compound	space group	functional	remark	PbSn3Te4–PbSn3Se4 mixing energy (Cmmm endmembers as reference) [meV atom⁻¹]
Pb1 Se2 Sn3 Te2	Cmmm	PBEsol0	doubtful: it includes the strain energy of another functional's geometry	41.44